Crystal; Space group; Theory; Polycrystalline longitudinal sound velocity [km/s]; S-wave velocity of the polycrystalline material [km/s]; Debye characteristic temperature from elastic data [K]
cubic CuMoZrHf; F-43m; PET-OMat-S (machine-learned potential); 4.618; 2.376; 303.2
cubic Mo3Sb; Pm-3n; PET-OMat-S (machine-learned potential); 5.808; 3.139; 408.4
orthorhombic GaNi2Ti2; Cmmm; GGA-PBEsol; 5.371; 2.681; 375.7
cubic HgBaCsSb; F-43m; PET-MAD-S 1.6+D3(BJ) (machine-learned potential); 2.497; 1.345; 131.3